{"formula": "Ag2CdSiTe3Se", "sg": "Cm", "xc": "r2SCAN+rVV10 shifted to the HSE06 gap", "index of refraction at 5° to the a-axis for a wavelength of 589 nm": 3.14, "index of refraction along b at a wavelength of 589 nm": 3.30, "index of refraction at 589 nm almost perpendicular to the ab-plane": 3.41}
{"formula": "CaRuBO5", "sg": "C2/c", "xc": "r2SCAN shifted to the HSE06 gap", "index of refraction along b at a wavelength of 589 nm": 3.06, "refractive index at 589 nm nearly parallel to a*": 3.32, "refractive index at 3° from [001] at a wavelength of 589 nm": 3.94}
{"formula": "C22H32Cl2Cu2N6O10", "sg": "P-1", "xc": "r2SCAN+rVV10 shifted to the HSE06 gap", "index of refraction at 27° to the a-axis for a wavelength of 589 nm": 1.61, "refractive index at 51° from [001] at a wavelength of 589 nm": 1.84, "refractive index at 589 nm in a direction 44° from the b axis": 1.94}
{"formula": "NaLiRhF5", "sg": "C2/c", "xc": "r2SCAN shifted to the HSE06 gap", "index of refraction along b at a wavelength of 589 nm": 1.56, "refractive index at 589 nm nearly parallel to a*": 1.57, "refractive index at 4° from [001] at a wavelength of 589 nm": 1.66}
{"formula": "YAcBi2O6", "sg": "R3", "xc": "r2SCAN shifted to the HSE06 gap", "index of refraction at 589 nm for light polarized perpendicular to the c-axis": 2.29, "n (E ∥ c, λ = 589 nm)": 2.27}
{"formula": "CdH3SI3", "sg": "Pm", "xc": "r2SCAN shifted to the HSE06 gap + SOC", "index of refraction at 6° to the a-axis for a wavelength of 589 nm": 2.02, "index of refraction along b at a wavelength of 589 nm": 2.11, "index of refraction at 589 nm almost perpendicular to the ab-plane": 2.17}
{"formula": "LiScP2S6", "sg": "P-31c", "xc": "r2SCAN+rVV10 shifted to the HSE06 gap", "index of refraction at 589 nm for light polarized perpendicular to the c-axis": 2.61, "n (E ∥ c, λ = 589 nm)": 2.32}
{"formula": "ZnNiAlO4", "sg": "C2/c", "xc": "r2SCAN+U shifted to the HSE06 gap", "index of refraction at 22° to the a-axis for a wavelength of 589 nm": 2.56, "index of refraction along b at a wavelength of 589 nm": 2.65, "refractive index at 21° from [001] at a wavelength of 589 nm": 2.87}
{"formula": "alpha-strontium metatantalate", "xc": "r2SCAN shifted to the HSE06 gap", "index of refraction along a at a wavelength of 589 nm": 2.09, "index of refraction along b at a wavelength of 589 nm": 2.16, "n (E ∥ c, λ = 589 nm)": 2.05}
{"formula": "LiMgGa2Br5", "sg": "Cmc2_1", "xc": "r2SCAN+rVV10 shifted to the HSE06 gap", "index of refraction along a at a wavelength of 589 nm": 2.23, "index of refraction along b at a wavelength of 589 nm": 2.22, "n (E ∥ c, λ = 589 nm)": 2.17}
{"formula": "ZnInF4", "sg": "P1", "xc": "r2SCAN shifted to the HSE06 gap", "refractive index at 25° from [001] at a wavelength of 589 nm": 1.72, "index of refraction at 42° to the a-axis for a wavelength of 589 nm": 1.75, "refractive index at 589 nm in a direction 46° from the b axis": 1.95}
{"formula": "MgCd2Se2S", "sg": "Cmc2_1", "xc": "r2SCAN+rVV10 shifted to the HSE06 gap", "index of refraction along a at a wavelength of 589 nm": 2.43, "index of refraction along b at a wavelength of 589 nm": 2.43, "n (E ∥ c, λ = 589 nm)": 2.44}